Computed values

r²SCAN run on amorphous ternary oxide containing indium and zinc in a mole ratio of 2 to 1, O atom (neighbours Zn at 1.96 Å (which has 4 O), In at 2.16 Å (5 O), In at 2.31 Å (5 O), In at 2.38 Å (6 O); 2.37 Å from the defect) at an O vacancy (charge +2; the missing O was bonded to 4 In; nearest metals In at 2.0 Å, In at 2.1 Å, In at 2.3 Å, In at 2.6 Å and In at 3.4 Å) (remark: not checked against measurements; a learned potential made the glass; without the cell's charged background, about 0.2 eV higher per unit of positive charge; with the core hole its sign may differ) finished: initial-state O 1s core-level binding energy shift relative to the O average in the defect-free film = 0.19 eV, O 1s binding energy shift without final-state effects, relative to the same atom in the absence of the defect = 0.66 eV
r²SCAN + T-matrix and Boltzmann transport run on 4H-SiC in P63mc, C vacancy, 4H structure, k site of the C sublattice, defect charge +2, 1e20 defects per cm³, phonon-carrier scattering excluded, isotropic average (remark: this method missed its lab check on dopants that give free carriers; the defect's scattering is probably a little low; a lower structure may have been missed; this charge state may not be the stable one) finished: 300 K lattice thermal conductivity with phonon MFPs boundary-limited to 20 nm = 24.2 W/(m·K), 300 K lattice thermal conductivity with phonon MFPs boundary-limited to 100 nm = 49.0 W/(m·K), 300 K lattice thermal conductivity with phonon MFPs boundary-limited to 1000 nm = 86.3 W/(m·K)
r²SCAN run on amorphous ternary oxide containing indium and gallium in a mole ratio of 1 to 5, metal with a share of the trapped electrons at interstitial H (charge -1; with two electrons trapped on metals) (remark: such values missed their lab check, which had only other elements; a learned potential made the glass; some sites include a lasting rearrangement of the glass; most sites are probably less stable than at charge +1) finished: ¹¹⁵In NMR quadrupolar coupling magnitude abs(C_Q), averaged over 8 In sites = 336 MHz, ¹¹⁵In C_Q magnitude (min. of 8 In sites) = 224 MHz, maximum magnitude of the ¹¹⁵In quadrupolar coupling constant C_Q over 8 In sites = 399 MHz, site-to-site variation in the absolute ¹¹⁵In quadrupole coupling constant C_Q (1σ, 8 indium sites) = 58 MHz
PBEsol on rescaled r²SCAN geometries run on NiAl in Pm-3m, N interstitial (N_i), p(N2) = 1 bar, compound formation neglected (remark: not checked against measurements) finished: log₁₀ solubility of N (N/host atomic ratio) at 100 °C = -21.7, log₁₀ solubility of N (N/host atomic ratio) at 400 °C = -13.9, log₁₀ solubility of N (N/host atomic ratio) at 800 °C = -10.2
HSE06 run on interstitial H near the interface of Si3N4 on the polar faces of Al0.25Ga0.75N, 1.2 Å into the Al0.25Ga0.75N from interface 1, the metal face, (0001), of Al0.25Ga0.75N against Si3N4, bonded to 1 N at charge +1, bonded to 2 Al + 1 Ga at charge -1 (remark: one site in one model; its depth differs with its charge; this method missed its lab check; includes rebonding) finished: offset ΔQ of the potential energy minima in the configuration coordinate diagram, +1/-1 = 7.8 amu^½ Å
r²SCAN run on polar o-HfO2 with 3.12% of the cations replaced by Ba and 1.56% of the O sites left vacant as compensation, unstressed, one Hf31BaO63 SQS, uniform polarization inversion, SA-type oxygen displacement across the cation planes, Pbcm structure on the path (remark: not checked against measurements) finished: polarization switching barrier = 169.7 meV per formula unit, energy of the polarization-reversed state with respect to the starting state, for a fixed dopant arrangement = -0.1 meV per formula unit, spontaneous polarization Ps (half the switched charge along c) = 66.3 μC/cm2
optB88-vdW//r²SCAN+rVV10 run on TiN(100) (clean surface), reaction [C6H6N]* + TiCl4 → Cl* + [C6H6N]TiCl3 at a full inhibitor layer of aniline (bound by aniline → C6H6N* + ½ H2; 4.5 per nm²), slab cell with a surface area of 1.78 nm² (remark: not checked against measurements) finished: ΔE, separated reactants → separated products = 0.32 eV
HSE06 on r²SCAN geometries run on amorphous Ga-Zn oxide (Ga:Zn = 2:1), O atom (neighbours Zn at 1.86 Å (which has 3 O), Zn at 1.90 Å (4 O), Zn at 1.91 Å (4 O); 2.55 Å from the defect) at interstitial H (charge 0; as H on metal; nearest metals Zn at 1.7 Å, Zn at 2.8 Å, Ga at 3.2 Å, Ga at 3.3 Å and Ga at 3.4 Å) (remark: a learned potential made the glass; this form is never the stable one in HSE06) finished: integrated s spin density within the atom's PAW sphere = 0.005 electrons, p-orbital spin population in the atom's PAW sphere = 0.177 electrons
r²SCAN run on MgO in Fm-3m, B on Mg's site next to B on Mg's site, in its lowest form at each charge (remark: not checked against measurements) finished: acceptor ionization energy (0/-1) = 5.37 eV, pressure coefficient of the energy separation from the VBM up to the (0/-1) level = 48 meV/GPa, d[EC − ε(0/-1)]/dP = 13 meV/GPa
B2GP-PLYP-D3(BJ)//ωB97X-D3(BJ) run on GeCl3⁺ + I + 2e⁻ channel in electron ionization of gaseous GeCl3I (remark: not checked against measurements) finished: Eth (thermochemical, 0 K) = 11.03 eV
B2GP-PLYP-D3(BJ)//ωB97X-D3(BJ) run on gas-phase EI fragmentation pathway TeOCl2 + e⁻ → TeCl2 + O⁺ + 2e⁻ (remark: not checked against measurements) finished: Eth (thermochemical, 0 K) = 17.35 eV
PBE0-D3(BJ) run on gas-phase reaction SiCl4(thf) → SiCl4 + THF, thf: tetrahydrofuran (remark: a ligand is only loosely held) finished: reactant Si-O distance to the leaving group = 3.323 angstrom, total Wiberg-Mayer bond order to the leaving ligand = 0.00, atoms-in-molecules (AIM) charge on the leaving ligand in the reactant = 0.00 e, electronic bond dissociation energy without fragment relaxation = 19 kJ/mol